Simulation summary

HfTi2Rh4In (space group C2/m) by HISS → theoretical band-gap energy 0.00 eV
Ge4Pt4Y3 (space group C2/m) by rev-vdW-DF2 → DOS near E_F (about ±0.4 eV) 0.404 states/eV per atom
Cl6MgMn2 (space group C2/m), freestanding sheet, 2 ML by rVV10 (remark: not the ground state) → cleavage energy 0.26 J m-2
AuNb5 (space group Cmmm) by HSEsol → DOS near E_F (about ±0.4 eV) 0.707 states/eV per atom
ZrMnGe2 (space group P4/nmm), (100) surface, 11.2 Å film by HISS → magnetic moment per atom 0.90 μB/atom
Ag2Ba2Se5Th (space group C2/m), Ba-site La, substituted fraction x = 1/6 by r2SCAN+D3(BJ) → substitutional energy 0.64 eV
ordered Si0.5Ge8.5C (space group Cm), pair arrangement: intermediate by GFN1-xTB (tight binding) (remark: doubtful: it includes the strain energy of another functional's geometry) → pair interaction energy (negative = attractive) -1.116 eV
Br2CdClCs (space group P4/mmm) by DFT (LDA) (remark: doubtful) → direction-averaged hole mass m_h (harmonic mean) 0.492 m_0
Cr2CuTe4 (space group I41/amd), Cu-site Ga, substituted fraction x = 1/4 by DFT-PBEsol → substitutional energy -0.01 eV
HgVO3 (space group P-1) by r2SCAN+D3(BJ) (remark: doubtful) → direction-averaged hole mass m_h (harmonic mean) 0.967 m_0
AsCuF5 (space group C2/c), freestanding sheet, layer count 1 by rVV10 (remark: not the ground state) → direction-averaged hole mass m_h (harmonic mean) 1.588 m_0, maximum local spin moment 0.724 Bohr magnetons
SSeZr (space group P2/m), freestanding sheet, 2 ML by r2SCAN+rVV10 → conduction-band effective mass 0.42 m_0